Computed values

With PBEsol on r2SCAN geometries, we obtain for Ca replacing Cu at the peak of the γ-surface path for a 1/6[11-2] displacement on (111) in Cu in Fm-3m (remark: not checked against measurements) an E_seg at the site nearest the fault plane, negative for binding of -0.200 eV. Calculations on the point defect V_O in rutile GeO2 (charge 0, atom: Ge with 5 O at 1.90 to 1.94 Å, 1.8 Å from the defect) with r2SCAN (remark: the vacancy's electrons may be shared out unevenly) yield a ground-state Bader charge of Ge of 1.99 e and a defect-induced change in the Bader charge on germanium of -0.59 e.